Cu3Al (Pm-3n) / r2SCAN / colour CIELAB (L*) 85 / colour CIELAB (a*) -7 / colour CIELAB (b*) 0.00 / colour CIELAB (C*) 7
Ag2Ga2Sn (P4/mbm, No. 127) / r2SCAN / colour CIELAB (L*) 94 / colour CIELAB (a*) 1 / colour CIELAB (b*) 1 / colour CIELAB (C*) 2
MgRu2Al3 (P4/mmm, No. 123) / r2SCAN / colour CIELAB (L*) 75 / colour CIELAB (a*) -2 / colour CIELAB (b*) 2 / colour CIELAB (C*) 3
Sc2RhIrGa4 (Amm2, No. 38) / r2SCAN / colour CIELAB (L*) 76 / colour CIELAB (a*) 7 / colour CIELAB (b*) 3 / colour CIELAB (C*) 8
Ba2AmOsO6 (Fm-3m, No. 225) / r2SCAN / colour CIELAB (L*) 43 / colour CIELAB (a*) -11 / colour CIELAB (b*) -3 / colour CIELAB (C*) 11
NbIr8 (I4/mmm, No. 139) / r2SCAN / colour CIELAB (L*) 85 / colour CIELAB (a*) 2 / colour CIELAB (b*) -3 / colour CIELAB (C*) 3
Sc8Ag2Zn (C2/m) / r2SCAN / colour CIELAB (L*) 75 / colour CIELAB (a*) 2 / colour CIELAB (b*) 3 / colour CIELAB (C*) 4
CaPdZnSi2 (I-4m2) / r2SCAN / colour CIELAB (L*) 68 / colour CIELAB (a*) 0.00 / colour CIELAB (b*) -5 / colour CIELAB (C*) 5
CaPd5As2 (Immm, No. 71) / r2SCAN / colour CIELAB (L*) 76 / colour CIELAB (a*) -2 / colour CIELAB (b*) 6 / colour CIELAB (C*) 6
Sc2NiPd (Fm-3m, No. 225) / r2SCAN / colour CIELAB (L*) 70 / colour CIELAB (a*) 6 / colour CIELAB (b*) 12 / colour CIELAB (C*) 13
MgInSn4 (P2_1/c, No. 14) / r2SCAN / colour CIELAB (L*) 93 / colour CIELAB (a*) 0.00 / colour CIELAB (b*) 0.00 / colour CIELAB (C*) 0.00
YbAg2 (Imma, No. 74) / r2SCAN / colour CIELAB (L*) 88 / colour CIELAB (a*) -4 / colour CIELAB (b*) 0.00 / colour CIELAB (C*) 4
CaPdSi (Pnma, No. 62) / r2SCAN / colour CIELAB (L*) 71 / colour CIELAB (a*) 16 / colour CIELAB (b*) 5 / colour CIELAB (C*) 17
Ba2Cu3As4 (Ibam, No. 72) / r2SCAN / colour CIELAB (L*) 71 / colour CIELAB (a*) -2 / colour CIELAB (b*) 0.00 / colour CIELAB (C*) 2
BaCuS3 (P2_1, No. 4) / r²SCAN+rVV10 / colour CIELAB (L*) 48 / colour CIELAB (a*) -3 / colour CIELAB (b*) -2 / colour CIELAB (C*) 4
Y4Pd3Ge (Pmm2, No. 25) / r2SCAN / colour CIELAB (L*) 75 / colour CIELAB (a*) 0.00 / colour CIELAB (b*) 6 / colour CIELAB (C*) 6
SrRhBi2 (P4/nmm, No. 129) / r²SCAN+rVV10 / colour CIELAB (L*) 80 / colour CIELAB (a*) 1 / colour CIELAB (b*) 14 / colour CIELAB (C*) 14
BaNi2Zn3 (Cmcm, No. 63) / r2SCAN / colour CIELAB (L*) 78 / colour CIELAB (a*) 3 / colour CIELAB (b*) 9 / colour CIELAB (C*) 9
Zr3Mn2Al (P4/mmm, No. 123) / r2SCAN / colour CIELAB (L*) 81 / colour CIELAB (a*) -1 / colour CIELAB (b*) 8 / colour CIELAB (C*) 8
MnB (Cmcm, No. 63) / r2SCAN / colour CIELAB (L*) 77 / colour CIELAB (a*) -2 / colour CIELAB (b*) 3 / colour CIELAB (C*) 4
PdCd2In (P6_3/mmc, No. 194) / r2SCAN / colour CIELAB (L*) 86 / colour CIELAB (a*) 0.00 / colour CIELAB (b*) -1 / colour CIELAB (C*) 1
CaYPd4Sn2 (P-6m2, No. 187) / r2SCAN / colour CIELAB (L*) 72 / colour CIELAB (a*) 13 / colour CIELAB (b*) 17 / colour CIELAB (C*) 21
CaLaPt4 (F-43m, No. 216) / r2SCAN / colour CIELAB (L*) 80 / colour CIELAB (a*) 2 / colour CIELAB (b*) 9 / colour CIELAB (C*) 9
EuNi2Si2 (I4/mmm, No. 139) / r2SCAN / colour CIELAB (L*) 70 / colour CIELAB (a*) 6 / colour CIELAB (b*) 8 / colour CIELAB (C*) 10
Ni9SiSb2 (P4/mmm, No. 123) / r2SCAN / colour CIELAB (L*) 83 / colour CIELAB (a*) 1 / colour CIELAB (b*) 11 / colour CIELAB (C*) 11
Ca3MgPd4 (P4/mmm) / r2SCAN / colour CIELAB (L*) 84 / colour CIELAB (a*) 4 / colour CIELAB (b*) 13 / colour CIELAB (C*) 13
Ba4YCu3O9 (Pm-3n) / r2SCAN / colour CIELAB (L*) 34 / colour CIELAB (a*) 0.00 / colour CIELAB (b*) -12 / colour CIELAB (C*) 12
Ti2PS2 (R-3m, No. 166) / r²SCAN+rVV10 / colour CIELAB (L*) 67 / colour CIELAB (a*) 3 / colour CIELAB (b*) -1 / colour CIELAB (C*) 3
Nb5Rh4Ir (P4/mmm, No. 123) / r2SCAN / colour CIELAB (L*) 83 / colour CIELAB (a*) -2 / colour CIELAB (b*) 0.00 / colour CIELAB (C*) 2
FeCoB (Fmmm, No. 69) / r2SCAN / colour CIELAB (L*) 78 / colour CIELAB (a*) 2 / colour CIELAB (b*) 0.00 / colour CIELAB (C*) 2
Y4Ru3Pt (Pmmm) / r2SCAN / colour CIELAB (L*) 74 / colour CIELAB (a*) 3 / colour CIELAB (b*) 9 / colour CIELAB (C*) 10
Ag3GeSe2S2 (C2, No. 5) / r2SCAN / colour CIELAB (L*) 52 / colour CIELAB (a*) -9 / colour CIELAB (b*) 3 / colour CIELAB (C*) 9